First-principles data

Q: What does HSE06+BSE give for CsYHgF₆ (P312) (+2% strain applied along the [0001] axis)?
A: The binding energy E_b of the lowest-energy direct exciton is 2.306 eV, the optical gap (lowest bright exciton) is 3.812 eV and the index of refraction at 589 nm (excitons included) is 1.541.

Task: estimate the HSE06+BSE result for CaBi2SnO6 (R3).
Answer: binding energy E_b of the lowest-energy direct exciton 0.413 eV, optical gap (lowest bright exciton) 3.897 eV and index of refraction at 589 nm (excitons included) 2.568

In the lab, unstrained MgSiO3 (enstatite) shows a refractive index of 1.66 (at 589 nm, single listed value).
Q: What does HSE06+BSE give for post-perovskite MgSiO₃ (-1% strain applied along the [010] axis)?
A: The binding energy E_b of the lowest-energy direct exciton is 0.494 eV, the optical gap (lowest bright exciton) is 6.608 eV and the index of refraction at 589 nm (excitons included) is 1.808.

Task: estimate the G0W0+BSE result for NaLi₃B₂F₁₀ (C2/m).
Answer: binding energy E_b of the lowest-energy direct exciton 2.136 eV, optical gap (lowest bright exciton) 10.14 eV and index of refraction at 589 nm (excitons included) 1.336

Task: estimate the HSE06+BSE result for ordered Hf₀.₂₅Zr₀.₇₅O₂ (I4̄2m).
Answer: binding energy E_b of the lowest-energy direct exciton 0.344 eV, optical gap (lowest bright exciton) 5.563 eV and index of refraction at 589 nm (excitons included) 2.266

Q: What does HSE06+BSE give for BaSrS₂O₈ (R3̄) (pressurized to 5 GPa)?
A: The binding energy E_b of the lowest-energy direct exciton is 1.068 eV, the optical gap (lowest bright exciton) is 7.218 eV and the index of refraction at 589 nm (excitons included) is 1.734.

Task: estimate the HSE06+BSE result for GaAlB2N4 (R3m) (+1% biaxial strain in the (0001) plane).
Answer: binding energy E_b of the lowest-energy direct exciton 0.421 eV, optical gap (lowest bright exciton) 4.431 eV and index of refraction at 589 nm (excitons included) 2.237

Q: What does G0W0+BSE give for CsLiWO₄ (I4̄)?
A: The binding energy E_b of the lowest-energy direct exciton is 2.549 eV, the optical gap (lowest bright exciton) is 4.655 eV and the index of refraction at 589 nm (excitons included) is 1.662.